Simulation summary

* pyridine molecule adsorbed on bare Ag(111), coverage 0.87 per nm², intact: r²SCAN+rVV10 shortest bond from adsorbate N to surface Ag 2.37 Å